The (001) face of layered perovskite SRO214 (I4/mmm) (d_slab = 19.0 Å) was studied in PBEsol+DMFT, where its largest screened d-shell local moment in the paramagnetic phase equals 0.929 μB, its maximum equal-time d-shell moment equals 1.770 μB and its mass enhancement m*/m equals 1.977.